DFT results

cubic MoNi [Pm-3m], keeping the NiFe lattice by PW91 => average DOS within approximately ±0.2 eV of the Fermi level 1.352 states/eV per atom, average v_F 3.758 10⁵ m/s, largest atomic spin magnetic moment 0.000 μ_B
orthorhombic Ni2FeMn [Pmmm] by LDA (remark: not the ground state) => average DOS within approximately ±0.2 eV of the Fermi level 1.274 states/eV per atom, average v_F 2.382 10⁵ m/s, spin polarization near E_F 33.73 %, largest atomic spin magnetic moment 2.477 μ_B
monoclinic NbSc2SbO8 [Cm] by r2SCAN => average distance from the Sc site to its 6 nearest neighbors 2.122 angstrom
orthorhombic Cu2Mg3O5 [Immm] by PBEsol+D3(BJ)+U => average DOS within approximately ±0.2 eV of the Fermi level 0.465 states/eV per atom, spin polarization near E_F -100 %, largest atomic spin magnetic moment 0.556 μ_B